Simulation summary

Calculations on magnesium boronitride in P4/mmm with GGA-PBEsol yield a bulk modulus of 121 GPa.
Calculations on Hf4ZrS9Se in P3m1 with SevenNet-l3i5+D3(BJ) (machine-learned potential) yield a bulk modulus of 44 GPa.
Calculations on Sc6UO12 in R-3 with PBEsol+U yield a bulk modulus of 167 GPa.
Calculations on CoGe2 in I4/mcm with HSE yield a bulk modulus of 163 GPa.